Relaxed structures from a DFT study of P on C's site at the perfect screw dislocation in SiC (F-43m)

They can include metastable forms and reference structures, such as a clean host or a free molecule. Learned potentials proposed many of the starting structures, and made any amorphous part.

The defect in the dipole's cell (C287PSi288, charge -1), relaxed in r2SCAN:
576
Lattice="16.3671 -15.1168 1.5399 15.8743 15.1168 -1.5401 0 0 12.3218" pbc="T T T"
Si 23.152 7.877 -0.742
C 10.644 7.185 -0.57
C 21.358 7.282 -0.587
Si 10.645 5.301 -0.52
Si 12.427 7.828 -0.466
Si 19.551 10.427 -0.458
C 14.235 4.707 -0.385
C 19.58 4.761 -0.438
Si 16.01 5.356 -0.379
C 16.002 7.242 -0.413
Si 17.78 7.892 -0.44
C 12.424 9.712 -0.438
C 17.772 9.779 -0.399
Si 14.199 10.363 -0.368
Si 14.262 2.82 -0.275
C 14.179 12.248 -0.257
Si 15.941 12.908 -0.224
C 10.921 -0.392 0.049
Si 31.35 0.305 0.018
C 15.885 14.795 -0.026
Si 4.423 0.368 0.071
Si 22.918 0.542 0.102
C 19.761 -2.815 0.308
Si 10.876 -2.28 0.299
C 4.374 2.249 0.301
Si 27.714 2.815 0.336
Si 21.53 -2.166 0.373
C 25.933 2.169 0.438
C 9.127 -2.988 0.527
Si 6.147 2.866 0.506
Si 9.094 -4.814 0.606
C 6.143 4.753 0.584
C 23.402 -5.353 0.666
Si 24.06 5.362 0.706
C 24.064 7.243 0.747
C 7.284 -5.359 0.845
Si 7.938 5.336 0.815
C 7.945 7.225 0.77
Si 25.202 -4.783 0.925
C 22.251 4.818 0.939
Si 9.743 7.817 0.93
C 25.184 -2.862 1.008
Si 22.238 2.976 1.031
Si 20.46 7.914 0.99
C 20.46 9.802 1.037
Si 5.422 -2.137 1.146
C 8.27 -0.46 1.123
C 9.804 2.144 1.073
C 11.553 4.681 1.064
Si 13.332 5.326 1.13
Si 18.681 5.387 1.111
C 13.325 7.211 1.091
C 18.68 7.271 1.083
Si 15.102 7.86 1.127
Si 11.528 10.338 1.089
C 3.651 -2.799 1.203
Si 26.972 -2.26 1.209
C 20.485 2.258 1.221
Si 11.575 2.794 1.175
C 16.907 4.736 1.17
C 15.095 9.744 1.163
Si 16.868 10.397 1.167
C 15.161 2.193 1.302
Si 16.925 2.85 1.279
C 16.842 12.282 1.281
C 26.893 -0.377 1.483
C 18.723 -0.295 1.54
Si 9.946 0.266 1.463
Si 15.218 0.307 1.508
Si 20.442 0.363 1.468
C 13.469 -0.352 1.555
C 5.319 -0.256 1.58
Si 1.755 0.338 1.552
Si 28.691 0.284 1.556
Si 13.516 -2.236 1.748
C 15.413 -12.922 1.754
Si 17.179 -12.267 1.776
C 17.077 -2.836 1.767
Si 18.838 -2.179 1.783
C 28.611 2.168 1.819
Si 3.475 2.875 1.844
C 17.155 -10.379 1.883
Si 13.583 -9.783 1.924
Si 18.931 -9.735 1.944
Si 15.347 -7.255 1.924
C 15.334 -5.37 1.886
Si 17.108 -4.721 1.883
C 11.753 -2.887 1.855
C 11.801 -10.42 1.991
C 13.569 -7.899 1.961
C 18.925 -7.847 1.969
C 20.705 -5.319 2.013
Si 11.763 -4.77 1.962
C 22.503 -2.791 2.047
Si 8.18 -2.247 2.014
Si 9.984 -7.278 2.128
Si 20.708 -7.21 2.064
C 9.985 -5.402 2.127
Si 22.497 -4.699 2.144
Si 6.998 0.444 2.109
C 7.053 2.308 2.099
Si 24.986 2.827 2.118
C 24.979 4.709 2.174
Si 23.154 7.888 2.34
Si 6.376 -4.691 2.448
C 8.859 4.696 2.428
C 26.116 -5.424 2.473
C 6.386 -2.791 2.542
Si 23.083 0.474 2.539
C 23.172 2.335 2.514
Si 8.86 2.803 2.494
Si 21.352 5.415 2.516
C 10.642 7.198 2.512
C 21.358 7.291 2.501
Si 24.302 -2.258 2.577
C 19.577 4.768 2.646
Si 10.649 5.31 2.561
Si 12.426 7.833 2.614
Si 17.779 7.89 2.641
C 12.42 9.718 2.642
Si 19.55 10.422 2.622
C 27.885 -2.894 2.733
C 14.231 4.701 2.696
Si 16.008 5.354 2.702
C 16.001 7.24 2.668
C 17.771 9.775 2.681
Si 14.197 10.366 2.712
Si 2.731 -2.176 2.808
Si 29.651 -2.24 2.84
C 12.479 2.159 2.779
C 17.823 2.228 2.841
Si 14.254 2.814 2.807
Si 19.585 2.885 2.757
C 14.174 12.251 2.824
Si 15.938 12.909 2.859
C 29.611 -0.353 3.04
C 21.416 -0.254 3.023
Si 12.532 0.278 3.045
Si 17.852 0.34 3.045
C 10.729 -0.376 3.134
C 2.634 -0.293 3.059
C 16.113 -0.322 3.078
Si 26.076 0.274 3.135
Si 31.359 0.306 3.085
Si 4.366 0.359 3.143
C 15.877 14.796 3.059
C 18.077 -12.891 3.295
Si 14.511 -12.297 3.33
C 14.416 -2.866 3.305
Si 16.176 -2.207 3.273
C 14.48 -10.408 3.44
Si 16.257 -9.76 3.433
C 18.015 -5.338 3.449
Si 14.438 -4.75 3.418
C 19.766 -2.801 3.386
Si 10.834 -2.251 3.379
Si 21.535 -2.14 3.447
C 24.39 -0.459 3.448
C 4.372 2.251 3.382
Si 27.703 2.801 3.423
C 19.828 -10.357 3.491
C 16.246 -7.873 3.465
Si 12.67 -7.28 3.519
Si 18.025 -7.227 3.492
C 12.665 -5.398 3.488
Si 19.794 -4.693 3.509
C 25.928 2.151 3.528
Si 10.897 -9.796 3.578
Si 21.608 -9.728 3.629
C 10.889 -7.917 3.624
C 21.608 -7.846 3.636
C 9.045 -2.817 3.604
Si 6.136 2.922 3.596
C 23.407 -5.363 3.743
Si 9.065 -4.739 3.684
C 6.139 4.783 3.671
Si 23.402 -7.249 3.794
Si 24.054 5.352 3.785
C 24.061 7.237 3.824
C 7.279 -5.339 3.928
Si 7.942 5.344 3.896
C 7.945 7.23 3.851
Si 25.221 -4.823 3.984
C 22.256 4.772 4.016
Si 9.742 7.824 4.021
C 25.253 -2.99 4.055
Si 22.255 2.893 4.099
C 11.547 4.671 4.144
Si 20.455 7.915 4.074
C 20.452 9.796 4.121
Si 5.424 -2.157 4.225
C 9.784 2.116 4.176
Si 13.329 5.321 4.21
Si 18.677 5.387 4.193
C 13.324 7.208 4.169
C 18.676 7.271 4.166
Si 15.102 7.859 4.207
C 15.096 9.744 4.242
Si 11.526 10.335 4.177
Si 16.87 10.398 4.247
C 3.651 -2.809 4.282
Si 27.007 -2.284 4.286
C 20.487 2.254 4.295
Si 11.565 2.779 4.263
C 16.905 4.737 4.252
C 15.16 2.193 4.381
Si 16.923 2.852 4.359
C 16.846 12.284 4.36
C 27.048 -0.396 4.539
Si 20.517 0.371 4.525
C 13.465 -0.355 4.605
C 5.26 -0.29 4.636
C 18.763 -0.286 4.607
Si 1.756 0.338 4.643
Si 15.212 0.306 4.572
Si 28.747 0.277 4.627
Si 6.979 0.416 4.623
Si 9.9 0.241 4.721
C 15.415 -12.922 4.832
C 17.082 -2.832 4.85
Si 13.511 -2.239 4.817
Si 17.18 -12.268 4.856
C 11.749 -2.894 4.913
Si 18.846 -2.17 4.861
C 28.621 2.162 4.897
Si 3.474 2.874 4.928
C 17.156 -10.38 4.964
Si 13.579 -9.787 5.006
Si 18.931 -9.737 5.024
C 13.568 -7.9 5.043
C 18.924 -7.85 5.049
Si 15.347 -7.255 5.005
C 15.336 -5.369 4.968
Si 11.761 -4.775 5.031
Si 17.111 -4.719 4.964
C 11.799 -10.427 5.075
Si 20.706 -7.217 5.142
C 20.699 -5.33 5.091
C 22.487 -2.825 5.101
C 24.381 -0.467 5.139
Si 9.981 -7.283 5.191
C 9.981 -5.404 5.177
Si 22.488 -4.714 5.212
C 7.043 2.24 5.156
Si 24.959 2.807 5.187
Si 8.173 -2.299 5.271
C 24.967 4.699 5.253
Si 23.151 7.876 5.42
Si 6.365 -4.705 5.538
Si 24.297 -2.303 5.468
C 8.85 4.689 5.506
C 26.111 -5.415 5.569
C 6.367 -2.819 5.646
C 8.262 -0.469 5.61
C 23.156 2.255 5.593
Si 8.84 2.796 5.572
Si 10.645 5.301 5.64
Si 21.354 5.406 5.581
C 10.644 7.183 5.588
C 21.357 7.282 5.576
C 19.577 4.762 5.725
C 16.001 7.243 5.75
Si 12.427 7.827 5.694
Si 17.779 7.892 5.722
C 12.425 9.711 5.721
Si 19.551 10.428 5.704
C 27.884 -2.9 5.83
Si 19.587 2.878 5.83
C 14.234 4.707 5.777
Si 16.009 5.357 5.783
C 17.772 9.779 5.763
Si 14.199 10.362 5.792
Si 2.736 -2.171 5.888
Si 29.648 -2.244 5.928
C 12.497 2.163 5.861
C 17.823 2.226 5.92
Si 14.261 2.821 5.887
C 14.18 12.247 5.903
Si 15.942 12.907 5.937
Si 26.032 0.244 6.021
C 29.607 -0.358 6.138
C 2.665 -0.287 6.144
C 21.361 -0.295 6.101
Si 12.614 0.278 6.123
Si 17.859 0.34 6.11
Si 23.077 0.43 6.097
C 15.887 14.794 6.133
C 10.92 -0.392 6.211
C 16.106 -0.321 6.154
Si 31.353 0.304 6.176
Si 4.424 0.368 6.232
C 18.076 -12.891 6.377
Si 14.512 -12.296 6.409
C 14.408 -2.862 6.385
Si 16.172 -2.206 6.351
C 14.481 -10.409 6.52
Si 16.256 -9.761 6.513
C 16.246 -7.875 6.545
C 18.014 -5.343 6.53
Si 14.433 -4.748 6.498
C 19.766 -2.813 6.466
Si 10.876 -2.28 6.46
Si 21.535 -2.161 6.514
C 4.374 2.249 6.462
Si 27.688 2.782 6.491
C 19.828 -10.357 6.573
Si 12.665 -7.279 6.599
Si 18.024 -7.229 6.572
C 12.657 -5.393 6.569
Si 19.793 -4.701 6.588
C 25.903 2.119 6.582
Si 10.886 -9.8 6.657
Si 21.607 -9.721 6.719
C 10.879 -7.91 6.704
C 21.609 -7.839 6.72
C 9.126 -2.988 6.689
Si 6.147 2.866 6.666
C 6.143 4.752 6.744
C 23.403 -5.35 6.822
Si 9.094 -4.815 6.768
Si 23.404 -7.243 6.875
Si 24.06 5.353 6.863
C 7.943 7.224 6.928
C 24.063 7.237 6.907
C 7.283 -5.359 7.007
Si 7.938 5.336 6.974
Si 25.195 -4.758 7.056
C 25.183 -2.837 7.121
C 22.256 4.79 7.087
Si 9.741 7.818 7.082
C 9.803 2.144 7.234
Si 22.253 2.933 7.16
C 11.552 4.682 7.225
C 18.679 7.271 7.246
Si 20.46 7.912 7.152
C 20.46 9.8 7.199
Si 11.525 10.337 7.246
Si 5.422 -2.137 7.308
C 8.269 -0.46 7.285
Si 11.574 2.795 7.337
C 16.907 4.736 7.332
Si 13.331 5.326 7.291
Si 18.68 5.386 7.272
C 13.324 7.211 7.252
Si 15.101 7.861 7.289
C 15.094 9.745 7.325
Si 16.867 10.397 7.329
C 3.651 -2.799 7.365
Si 26.973 -2.259 7.359
C 20.491 2.25 7.373
Si 16.925 2.851 7.44
C 16.841 12.282 7.443
C 15.161 2.193 7.464
C 26.888 -0.379 7.591
Si 9.946 0.267 7.625
Si 20.474 0.358 7.6
C 13.469 -0.352 7.717
C 5.318 -0.256 7.741
C 18.743 -0.295 7.691
Si 1.756 0.337 7.712
Si 15.218 0.307 7.67
Si 28.682 0.278 7.691
C 15.412 -12.923 7.914
Si 17.178 -12.268 7.937
C 17.08 -2.836 7.927
Si 13.516 -2.236 7.91
Si 18.843 -2.179 7.94
C 17.154 -10.38 8.044
C 15.334 -5.372 8.046
Si 17.108 -4.722 8.042
C 11.753 -2.888 8.016
C 28.603 2.16 7.975
Si 3.474 2.873 8.005
Si 13.574 -9.794 8.084
Si 18.93 -9.736 8.104
C 13.565 -7.905 8.121
C 18.924 -7.848 8.129
Si 15.344 -7.258 8.084
Si 11.763 -4.771 8.123
C 11.79 -10.44 8.151
Si 20.707 -7.213 8.223
C 20.704 -5.323 8.173
C 22.507 -2.803 8.2
Si 8.179 -2.247 8.175
Si 9.983 -7.282 8.289
C 9.984 -5.404 8.288
Si 22.495 -4.707 8.299
Si 6.997 0.443 8.271
C 7.053 2.308 8.259
Si 24.982 2.813 8.263
C 24.978 4.701 8.332
Si 23.089 0.466 8.541
Si 23.155 7.884 8.499
C 26.113 -5.422 8.615
Si 6.375 -4.692 8.609
C 8.858 4.696 8.588
C 6.385 -2.792 8.704
Si 24.309 -2.297 8.682
C 23.176 2.315 8.662
Si 8.86 2.803 8.655
Si 10.647 5.312 8.721
Si 21.359 5.4 8.667
C 10.639 7.201 8.671
C 21.361 7.281 8.658
C 19.58 4.761 8.804
C 16 7.24 8.829
Si 12.424 7.834 8.774
Si 17.778 7.889 8.802
C 12.416 9.72 8.803
C 17.771 9.775 8.843
Si 19.549 10.421 8.783
C 27.881 -2.894 8.89
C 12.479 2.159 8.941
Si 19.591 2.878 8.91
C 14.231 4.702 8.857
Si 16.008 5.354 8.863
Si 14.194 10.367 8.874
Si 2.729 -2.176 8.969
Si 29.65 -2.24 8.997
C 17.827 2.225 9
Si 14.253 2.814 8.968
C 14.169 12.253 8.986
Si 15.935 12.909 9.02
C 29.609 -0.354 9.186
C 2.632 -0.293 9.221
C 16.119 -0.322 9.235
C 21.446 -0.26 9.168
Si 12.532 0.278 9.206
Si 17.862 0.338 9.197
Si 26.128 0.283 9.228
Si 31.358 0.305 9.239
C 15.872 14.796 9.219
C 10.729 -0.376 9.296
Si 4.365 0.358 9.305
Si 16.179 -2.208 9.432
C 24.427 -0.478 9.372
C 18.077 -12.892 9.456
Si 14.504 -12.301 9.488
C 14.418 -2.867 9.465
C 19.769 -2.804 9.545
Si 10.834 -2.251 9.54
C 4.372 2.25 9.543
C 14.476 -10.412 9.6
Si 16.253 -9.763 9.593
C 16.244 -7.875 9.625
C 12.665 -5.4 9.649
C 18.013 -5.341 9.61
Si 14.438 -4.751 9.578
Si 21.537 -2.147 9.592
Si 27.703 2.801 9.582
C 19.827 -10.36 9.652
Si 10.893 -9.803 9.736
Si 12.669 -7.283 9.679
Si 18.022 -7.23 9.653
Si 19.792 -4.699 9.668
C 25.927 2.144 9.681
Si 21.607 -9.731 9.789
C 10.888 -7.922 9.784
C 21.606 -7.851 9.797
Si 9.064 -4.74 9.844
C 9.045 -2.818 9.765
Si 6.136 2.921 9.757
C 6.138 4.781 9.832
C 23.403 -5.373 9.904
Si 24.057 5.348 9.942
Si 23.399 -7.258 9.954
C 7.944 7.228 10.013
C 24.062 7.234 9.983
C 7.279 -5.343 10.088
Si 25.224 -4.849 10.132
Si 7.941 5.342 10.058
C 25.253 -3.016 10.196
C 22.26 4.764 10.173
Si 9.741 7.821 10.184
Si 20.457 7.91 10.231
C 9.784 2.116 10.337
Si 22.259 2.884 10.253
C 11.546 4.672 10.305
C 13.322 7.209 10.33
C 18.678 7.268 10.325
C 20.453 9.793 10.28
Si 11.524 10.334 10.341
C 3.651 -2.81 10.443
Si 27.011 -2.291 10.447
Si 5.423 -2.158 10.386
Si 11.565 2.78 10.424
C 16.907 4.735 10.411
Si 13.328 5.322 10.371
Si 18.68 5.384 10.351
Si 15.101 7.86 10.368
C 15.094 9.745 10.403
Si 16.869 10.398 10.407
C 15.161 2.192 10.541
C 20.491 2.249 10.453
Si 16.926 2.85 10.518
C 16.844 12.285 10.521
C 27.059 -0.39 10.684
Si 15.215 0.306 10.731
Si 20.522 0.369 10.669
C 13.467 -0.355 10.764
C 5.259 -0.29 10.798
C 18.768 -0.289 10.761
Si 1.752 0.337 10.804
Si 28.764 0.278 10.776
Si 6.979 0.416 10.785
Si 9.899 0.241 10.882
C 15.412 -12.924 10.991
Si 17.178 -12.27 11.015
C 17.084 -2.833 11.01
Si 13.512 -2.239 10.977
Si 18.848 -2.172 11.021
C 17.153 -10.383 11.124
C 15.336 -5.369 11.129
Si 17.11 -4.72 11.125
C 11.749 -2.894 11.073
C 28.623 2.166 11.057
Si 3.474 2.873 11.089
C 11.797 -10.428 11.236
Si 13.578 -9.788 11.166
Si 18.928 -9.74 11.184
C 13.568 -7.901 11.204
C 18.919 -7.856 11.209
Si 15.346 -7.256 11.166
Si 11.761 -4.775 11.191
P 24.356 -0.425 11.211
Si 20.7 -7.228 11.303
C 9.981 -5.405 11.337
C 20.686 -5.345 11.253
C 22.461 -2.861 11.276
C 7.043 2.239 11.318
Si 9.981 -7.284 11.35
Si 22.467 -4.747 11.375
Si 8.173 -2.299 11.431
Si 24.964 2.814 11.359
C 24.968 4.702 11.416
C 26.108 -5.417 11.735
Si 6.365 -4.706 11.698
Si 24.285 -2.521 11.676
Si 8.84 2.795 11.734
C 8.85 4.689 11.668
Si 21.355 5.407 11.74
C 6.367 -2.82 11.806
C 8.262 -0.47 11.771
C 23.139 2.304 11.794
C 27.877 -2.898 11.996
Si 2.735 -2.171 12.048
C 12.498 2.163 12.021
Si 19.589 2.877 11.99
Si 29.645 -2.242 12.092
C 17.824 2.224 12.08
C 29.599 -0.354 12.305
C 2.663 -0.287 12.305
C 16.106 -0.321 12.312
C 21.303 -0.296 12.29
Si 12.615 0.278 12.283
Si 17.86 0.338 12.267
Si 26.191 0.344 12.255
C 18.075 -12.892 12.537
C 14.408 -2.862 12.545
Si 16.172 -2.207 12.511
Si 14.515 -12.294 12.569
C 14.483 -10.408 12.681
C 19.828 -10.358 12.734
Si 16.257 -9.761 12.674
C 16.246 -7.875 12.706
Si 18.023 -7.23 12.733
C 12.657 -5.392 12.73
C 18.012 -5.344 12.691
Si 14.433 -4.747 12.658
Si 10.889 -9.795 12.818
Si 12.666 -7.277 12.76
Si 19.788 -4.704 12.752
Si 21.607 -9.723 12.881
C 10.88 -7.907 12.865
C 21.607 -7.842 12.882
Si 23.403 -7.248 13.039
